Calculated properties

Task: estimate the HSE06-D3(BJ)//r2SCAN+rVV10 result for the reaction HfCp(NMe2)3 → Hf(C5H5)(NMe2)2* + NMe2* (HfCp(NMe2)3 = (cyclopentadienyl)tris(dimethylamido)hafnium) on HfO2 (amorphous, bare surface) (slab cell with a surface area of 1.19 nm²) (remark: r2SCAN+rVV10 missed its lab check on barriers; crowded by its periodic images; one patch of a glass that a learned potential made).
Answer: ETS − EIS, with the adsorbed state as initial state (IS) 0.35 eV

Q: What does optB88-vdW//r2SCAN+rVV10 give for the reaction EtI → C2H4I* + H* (by C-H scission, with the H going to the surface's N; EtI = iodoethane) on TiN(100) (clean surface) (slab cell with a surface area of 1.16 nm²) (remark: r2SCAN+rVV10 missed its lab check on barriers; a lower path may exist)?
A: The ETS − EIS, with the adsorbed state as initial state (IS) is 1.19 eV and the TS energy relative to separated reactants is 0.48 eV.